First-principles data

intermetallic Fe₄CoIn₂ (space group R3̄m), uniaxial [0001] strain of +1.5%, laterally clamped by DFT (PBEsol) -> magnetic moment per atom 1.45 μB per atom